Compound, Space group, Theory, Result
In2Al3P3As2, "Imm2, No. 44", MACE-MPA-0 (machine-learned potential), shear modulus (Hill average) 34.17 GPa; Young's modulus (Hill average) 89.46 GPa; Poisson's ratio (Hill average) 0.309; Vickers hardness (empirical estimate) 5.160 GPa; longitudinal speed of sound in a polycrystal 5.669 km/s; transverse speed of sound in a polycrystal 2.980 km/s
WTa5Nb, "Cm, No. 8", PET-MAD-S 1.6 (machine-learned potential), shear modulus (Hill average) 39.31 GPa; Young's modulus (Hill average) 107.9 GPa; highest zone-centre vibration of the computed cell 161.7 cm⁻¹; energy of mixing from WNb6 and WTa6 in the C2/m structure -3.768 meV/atom; Poisson's ratio (Hill average) 0.373; longitudinal speed of sound in a polycrystal 3.504 km/s
PdPbF6, "R-3m, No. 166", PET-MAD-S 1.6 (machine-learned potential), shear modulus (Hill average) 21.49 GPa; Young's modulus (Hill average) 58.14 GPa; elastic constant C11 79.68 GPa; elastic constant C12 55.55 GPa; elastic constant C13 46.20 GPa; elastic constant C33 150.0 GPa
Sb4Te3SeBr4, "P3m1, No. 156", rVV10, shear modulus (Hill average) 14.08 GPa; Young's modulus (Hill average) 35.95 GPa; elastic constant C11 57.02 GPa; elastic constant C12 17.24 GPa; elastic constant C13 16.89 GPa; elastic constant C33 33.28 GPa